P-6m2 NbN(10-10) on Pa-3 RuS2(100)
functional: r2SCAN+rVV10
d_min (film–substrate): 2.80 Å
interface dipole barrier: 0.55 eV

cubic TaC(100) on orthorhombic AlGaN2(010) [wurtzite (10-10)]
functional: r2SCAN+rVV10 with HSE06 band edges
remark: this method failed a lab check: a barrier's change between two metals on one substrate
barrier height Φ_Bn: 2.00 eV
barrier height Φ_Bp: 2.39 eV

PdGe on GaAs(001)
functional: r²SCAN
areal energy density of the interface: 0.83 J/m^2

PdGe/AlGaN2(0001) contact
functional: r²SCAN
areal energy density of the interface: 1.57 J/m^2

β-K2SO4(010)/cubic InP(110) interface
functional: r2SCAN+rVV10 with HSE06 band edges
valence band lineup (K2SO4 measured from InP): -3.19 eV
conduction band lineup (K2SO4 measured from InP): 3.01 eV

Rh(111) on ZrO2(−111) (baddeleyite structure)
functional: r2SCAN+rVV10
equilibrium interfacial distance d_0: 1.59 Å

tetragonal InGaSb2(001) [zincblende (100)]/cubic GaSb(100) interface, lattice match 2
functional: r2SCAN+rVV10 with dielectric-dependent hybrid r2SCAN band edges
remark: not checked against measurements
valence band lineup (InGaSb2 measured from GaSb): 0.10 eV
conduction band lineup (InGaSb2 measured from GaSb): -0.42 eV

Ti(11-20)/monolayer SnO contact
functional: r2SCAN+rVV10
remark: the sheet didn't stay whole
work of adhesion W_adh for rigid separation: 2.747 J/m^2
monolayer–substrate separation: 2.237 Å
work function Φ of the contact: 3.316 eV
vacuum level with the sheet relative to that without it: 0.573 eV

BePd/GaN(10-10) contact
functional: r2SCAN with HSE06 band edges
remark: this method failed its lab check
barrier height Φ_Bn: 1.13 eV
barrier height Φ_Bp: 2.02 eV

Y5Si3/Si(100) contact, with Sr segregation
functional: r²SCAN
areal energy density of the interface: 0.19 J/m^2

Cr(110) on a TiAl-terminated Ti3AlN(001) substrate
functional: r2SCAN+rVV10
ideal work of separation (W_sep): 3.53 J/m^2
metal–substrate work of adhesion W_a (not exceeding 2σ_metal): 3.53 J/m^2
contact angle (CA): 83 °
equilibrium interfacial distance d_0: 2.27 Å

a-La0.7Lu0.3O1.09N0.27/4H-SiC
functional: dielectric-dependent PBE0
remark: a learned potential made the glass
calculated insulator bandgap E_g: 3.499 eV

orthorhombic CaH2(100)/hexagonal CdS(11-20) interface
functional: r2SCAN+rVV10 with HSE06 band edges
valence band lineup (CaH2 measured from CdS): -0.05 eV
conduction band lineup (CaH2 measured from CdS): 1.89 eV

TiPt8/Si(100) contact
functional: r2SCAN with HSE06 band edges
remark: this method failed its lab check
barrier height Φ_Bn: 0.57 eV
barrier height Φ_Bp: 0.55 eV

crystalline Os3Mo/a-Al2O3 stack, with 4.5 interfacial O atoms per nm²
functional: r2SCAN with HSE06 band edges
remark: a learned potential made the glass; doubtful
barrier height Φ_Bp: 3.66 eV

a-Ge0.7Ti0.3O2/4H-SiC
functional: dielectric-dependent PBE0
remark: a learned potential made the glass
calculated insulator bandgap E_g: 6.812 eV